Formula; Space group; Functional; Mean surface energy of the equilibrium shape [J/m²]; Share of the equilibrium shape on its main form of face [%]; Flatness of the equilibrium shape; Elongation of the equilibrium shape; Sphericity of the equilibrium shape; Formation energy of a 5 nm particle [eV per atom]
CdCsBr3; Pnma, No. 62; r²SCAN+rVV10; 0.25; 36; 1.1; 1.28; 0.92; -1.419